r²SCAN+rVV10//rev-vdW-DF2 run on Si2H6(ads) → 2 SiH3(ads) on Ru(10-15) with 5.9 preadsorbed Si atoms per nm², 1.35 nm² surface supercell (remark: not checked against measurements; an adsorbate has partly split; an adsorbed state may be short-lived; it may split as it lands) finished: reaction energy for separately adsorbed reactants and products = -1.85 eV
r²SCAN run on amorphous In-Ga-Zn oxide (In:Ga:Zn = 1:1:2), Zn atom (bonded to 4 O; 3.77 Å from the defect) at interstitial H (charge -1; as H on metal; nearest metals Zn at 1.6 Å, Ga at 1.7 Å, Ga at 3.5 Å, In at 3.5 Å and In at 3.6 Å) (remark: not checked against measurements; a learned potential made the glass; usually not the lowest form at this charge; without the cell's charged background, about 0.2 eV higher per unit of positive charge; with the core hole its sign may differ) finished: initial-state Zn 1s core-level shift (CLS) from the mean Zn binding energy in the defect-free film = 0.56 eV, defect-induced initial-state shift in the Zn 1s binding energy of the same atom = -0.12 eV